{"formula": "trigonal Te", "sg": "P3121", "case": "-2% biaxial strain in the (0001) plane", "xc": "GGA-PBE", "strain energy per atom [meV per atom]": 2.372, "half-trace of the in-plane stress tensor (compression negative) [GPa]": -0.547}
{"formula": "InGaS2", "case": "sheet, +2% biaxial strain in its plane", "xc": "r²SCAN", "strain energy per atom [meV per atom]": 6.672, "average in-plane stress (tensile positive) [N/m]": 1.804}
{"formula": "MgO3Zn2", "sg": "P3m1", "case": "+2.25% biaxial strain in the (0001) plane", "xc": "LDA", "strain energy per atom [meV per atom]": 6.640, "half-trace of the in-plane stress tensor (compression negative) [GPa]": 3.849}
{"formula": "CoFe3", "sg": "P4/mmm", "case": "-0.75% biaxial strain in the (001) plane", "xc": "EAM (force field)", "strain energy per atom [meV per atom]": 0.712, "half-trace of the in-plane stress tensor (compression negative) [GPa]": -1.284}